MgPb3S4 (R-3m) | PBEsol | Voigt–Reuss–Hill shear modulus: 31.89 GPa | aggregate Young's modulus Y (VRH): 82.03 GPa | elastic constant C11: 98.14 GPa | elastic constant C12: 41.58 GPa | elastic constant C13: 49.27 GPa
Ta3NbC2N2 (P-6m2) | PET-OMat-S (machine-learned potential) | Voigt–Reuss–Hill shear modulus: 166.9 GPa | aggregate Young's modulus Y (VRH): 422.2 GPa | elastic constant C11: 519.8 GPa | elastic constant C12: 165.4 GPa | elastic constant C13: 166.4 GPa | elastic constant C33: 671.7 GPa
MnAl5 (P-62m) | PBEsol | Voigt–Reuss–Hill shear modulus: 63.01 GPa | aggregate Young's modulus Y (VRH): 161.0 GPa | elastic constant C11: 206.5 GPa | elastic constant C12: 102.0 GPa | elastic constant C13: 60.31 GPa | elastic constant C33: 226.2 GPa
Nb3Zr3GeSi2 (P-62m) | PET-MAD-S 1.6 (machine-learned potential) | Voigt–Reuss–Hill shear modulus: 67.42 GPa | aggregate Young's modulus Y (VRH): 174.1 GPa | elastic constant C11: 228.7 GPa | elastic constant C12: 106.3 GPa | elastic constant C13: 95.20 GPa | elastic constant C33: 204.3 GPa
Zr2RuPtGe2 (Pmc21) | PET-OMat-S (machine-learned potential) | Voigt–Reuss–Hill shear modulus: 72.79 GPa | aggregate Young's modulus Y (VRH): 190.2 GPa | highest zone-center phonon frequency of the computed cell: 261.9 cm-1 | enthalpy of mixing ΔH_mix from the Pnma end members ZrRuGe and ZrPtGe: 4.961 meV per atom | Poisson's ratio (Voigt–Reuss–Hill average): 0.306 | speed of sound (longitudinal, polycrystalline): 5.095 km/s
GaAl3As2SbP (Pm) | PET-OMAD-S+D3(BJ) (machine-learned potential) | Voigt–Reuss–Hill shear modulus: 34.73 GPa | aggregate Young's modulus Y (VRH): 89.39 GPa | highest zone-center phonon frequency of the computed cell: 418.3 cm-1 | enthalpy of mixing ΔH_mix from the Pm end members GaAl3As2Sb2 and GaAl3As2P2: 20.91 meV per atom | Poisson's ratio (Voigt–Reuss–Hill average): 0.287 | Vickers hardness HV from an empirical formula: 5.245 GPa
Co3OsGa (Cm) | MACE-MPA-0 (machine-learned potential) | Voigt–Reuss–Hill shear modulus: 84.69 GPa | aggregate Young's modulus Y (VRH): 219.9 GPa | highest zone-center phonon frequency of the computed cell: 186.8 cm-1 | enthalpy of mixing ΔH_mix from the I4/m end members Os4Ga and Co4Ga: 36.30 meV per atom | Poisson's ratio (Voigt–Reuss–Hill average): 0.298 | speed of sound (longitudinal, polycrystalline): 4.944 km/s
Li11MgNi4Ag2 (Cm) | MACE-MPA-0 (machine-learned potential) | Voigt–Reuss–Hill shear modulus: 12.45 GPa | aggregate Young's modulus Y (VRH): 33.75 GPa | highest zone-center phonon frequency of the computed cell: 416.0 cm-1 | enthalpy of mixing ΔH_mix from the P-3m1 end members Mg6Ni2Ag and Li6Ni2Ag: -3.290 meV per atom | Poisson's ratio (Voigt–Reuss–Hill average): 0.355 | speed of sound (longitudinal, polycrystalline): 3.950 km/s
PdTeO3 (C2/m) | r2SCAN+rVV10 | Voigt–Reuss–Hill shear modulus: 40.32 GPa | aggregate Young's modulus Y (VRH): 98.30 GPa | highest zone-center phonon frequency of the computed cell: 748.7 cm-1 | Poisson's ratio (Voigt–Reuss–Hill average): 0.219
InAl2As2Sb (Cm) | PBEsol (remark: doubtful: it relaxed to a cell whose proportions differ from the given one's by over 8%) | Voigt–Reuss–Hill shear modulus: 31.37 GPa | aggregate Young's modulus Y (VRH): 80.17 GPa | Poisson's ratio (Voigt–Reuss–Hill average): 0.278 | speed of sound (longitudinal, polycrystalline): 4.704 km/s | S-wave velocity of the polycrystalline material: 2.609 km/s | Debye temperature from elastic constants: 290.4 K
Zr3Pt4Si4 (Immm) | PET-OMat-S (machine-learned potential) | Voigt–Reuss–Hill shear modulus: 73.84 GPa | aggregate Young's modulus Y (VRH): 195.0 GPa | Poisson's ratio (Voigt–Reuss–Hill average): 0.320 | speed of sound (longitudinal, polycrystalline): 5.107 km/s | S-wave velocity of the polycrystalline material: 2.626 km/s | Debye temperature from elastic constants: 344.3 K
InAl3P2Sb2 (R3m) | PET-MAD-S 1.6 (machine-learned potential) | Voigt–Reuss–Hill shear modulus: 30.47 GPa | aggregate Young's modulus Y (VRH): 78.14 GPa | elastic constant C11: 105.7 GPa | elastic constant C12: 39.60 GPa | elastic constant C13: 31.83 GPa | elastic constant C33: 120.2 GPa